DFT results

According to DFT (LDA), GeSnO2Br2 (P4mm) has a cell volume per atom of 17.4 Å3/atom.